{"formula": "gas-phase ligand exchange SiH(N(CH3)2)3 + Al(CH3)3 → SiH(CH3)(N(CH3)2)2 + Al(N(CH3)2)(CH3)2", "xc": "transition-state theory with Eckart tunneling on ωB97M-V//ωB97X-D3(BJ)", "remark": "not checked against measurements; a lower saddle may exist", "log10 of the per-collision reaction probability at 100 °C in the high-pressure limit": -12.0, "log10 of the per-collision reaction probability at 200 °C in the high-pressure limit": -11.0, "log10 of the per-collision reaction probability at 300 °C in the high-pressure limit": -10.3, "log10 of the per-collision reaction probability at 400 °C in the high-pressure limit": -9.7}
{"formula": "the gas-phase protolysis SiClI(CH3)2 + HI → SiClI2CH3 + CH4", "xc": "transition-state theory with Eckart tunneling on ωB97M-V//ωB97X-D3(BJ)", "remark": "this method missed its lab check on rates", "log10 of the per-collision reaction probability at 100 °C in the high-pressure limit": -30.6, "log10 of the per-collision reaction probability at 200 °C in the high-pressure limit": -25.1, "log10 of the per-collision reaction probability at 300 °C in the high-pressure limit": -21.5, "log10 of the per-collision reaction probability at 400 °C in the high-pressure limit": -18.9}
{"formula": "gas-phase protolysis TiCpCl3 + HCl → TiCl4 + CpH", "xc": "transition-state theory with Eckart tunneling on ωB97M-V//ωB97X-D3(BJ)", "remark": "this method missed its lab check on rates", "log10 of the per-collision reaction probability at 100 °C in the high-pressure limit": -26.5, "log10 of the per-collision reaction probability at 200 °C in the high-pressure limit": -22.0, "log10 of the per-collision reaction probability at 300 °C in the high-pressure limit": -18.9, "log10 of the per-collision reaction probability at 400 °C in the high-pressure limit": -16.8}
{"formula": "exchange reaction PtF6(g) + In(CH3)3(g) → Pt(CH3)F5(g) + In(CH3)2F(g)", "xc": "transition-state theory with Eckart tunneling on ωB97M-V//ωB97X-D3(BJ)", "remark": "not checked against measurements; in ωB97M-V at 300 °C it's limited by collisions, so only an upper bound; one step's saddle wasn't found in DFT; overstated, as the saddle lies below the reactants; the pair may be trapped as a complex; strong spin-orbit coupling is left out", "log10 of the per-collision reaction probability at 100 °C in the high-pressure limit": 0.0, "log10 of the per-collision reaction probability at 200 °C in the high-pressure limit": 0.0, "log10 of the per-collision reaction probability at 300 °C in the high-pressure limit": 0.0, "log10 of the per-collision reaction probability at 400 °C in the high-pressure limit": 0.0}
{"formula": "homogeneous gas reaction IrH(CO)4 + Cl → Ir(CO)4 + HCl (abstraction by Cl)", "xc": "transition-state theory with Eckart tunneling on ωB97M-V//ωB97X-D3(BJ)", "remark": "not checked against measurements; in ωB97M-V at 300 °C it's limited by collisions, so only an upper bound; overstated, as the saddle lies below the reactants; strong spin-orbit coupling is left out", "log10 of the per-collision reaction probability at 100 °C in the high-pressure limit": 0.0, "log10 of the per-collision reaction probability at 200 °C in the high-pressure limit": 0.0, "log10 of the per-collision reaction probability at 300 °C in the high-pressure limit": 0.0, "log10 of the per-collision reaction probability at 400 °C in the high-pressure limit": 0.0}
{"formula": "exchange reaction VCl4(g) + SiH2I2(g) → VCl3I(g) + SiH2ClI(g)", "xc": "transition-state theory with Eckart tunneling on ωB97M-V//ωB97X-D3(BJ)", "remark": "not checked against measurements", "log10 of the per-collision reaction probability at 100 °C in the high-pressure limit": -19.2, "log10 of the per-collision reaction probability at 200 °C in the high-pressure limit": -16.3, "log10 of the per-collision reaction probability at 300 °C in the high-pressure limit": -14.4, "log10 of the per-collision reaction probability at 400 °C in the high-pressure limit": -13.0}
{"formula": "vapor-phase protonolysis (C5H5)Ru(CO)2Et + HBr → Ru(C2H5)Br(CO)2 + CpH", "xc": "transition-state theory with Eckart tunneling on ωB97M-V//ωB97X-D3(BJ)", "remark": "this method missed its lab check on rates", "log10 of the per-collision reaction probability at 100 °C in the high-pressure limit": -21.6, "log10 of the per-collision reaction probability at 200 °C in the high-pressure limit": -18.0, "log10 of the per-collision reaction probability at 300 °C in the high-pressure limit": -15.6, "log10 of the per-collision reaction probability at 400 °C in the high-pressure limit": -13.9}
{"formula": "gas-phase reaction CoCp2 + SiF(OSiH3)3 → CoCpF + Si(OSiH3)3(cyclo[CHCHCHCHCH])", "case": "second reactant: a molecular model of a fluoride; surface modeled: silica", "xc": "transition-state theory with Eckart tunneling on ωB97M-V//ωB97X-D3(BJ)", "remark": "not checked against measurements; needs a change of spin, so may be far slower; another path, which needs no crossing of spins, may set the rate", "log10 of the per-collision reaction probability, quartet path, 100 °C, P → ∞": -25.0, "log10 of the per-collision reaction probability, quartet path, 200 °C, P → ∞": -21.1, "log10 of the per-collision reaction probability, quartet path, 300 °C, P → ∞": -18.5, "log10 of the per-collision reaction probability, quartet path, 400 °C, P → ∞": -16.7}
{"formula": "exchange reaction GeCl4(g) + BBr3(g) → GeBrCl3(g) + BBr2Cl(g)", "xc": "transition-state theory with Eckart tunneling on ωB97M-V//ωB97X-D3(BJ)", "remark": "not checked against measurements", "log10 of the per-collision reaction probability at 100 °C in the high-pressure limit": -19.8, "log10 of the per-collision reaction probability at 200 °C in the high-pressure limit": -16.8, "log10 of the per-collision reaction probability at 300 °C in the high-pressure limit": -14.8, "log10 of the per-collision reaction probability at 400 °C in the high-pressure limit": -13.4}
{"formula": "gas-phase protolysis PtH(CH3)(cod) + H2 → PtH2(cod) + CH4", "case": "cod: 1,5-cyclooctadiene", "xc": "transition-state theory with Eckart tunneling on ωB97M-V//ωB97X-D3(BJ)", "remark": "this method missed its lab check on rates", "log10 of the per-collision reaction probability at 100 °C in the high-pressure limit": -17.7, "log10 of the per-collision reaction probability at 200 °C in the high-pressure limit": -14.8, "log10 of the per-collision reaction probability at 300 °C in the high-pressure limit": -12.9, "log10 of the per-collision reaction probability at 400 °C in the high-pressure limit": -11.6}